DFT-LDA run on AgHg2AlS4 (space group No. 121) (remark: doubtful: it includes the strain energy of another functional's geometry) finished: E_form = -0.55 eV/atom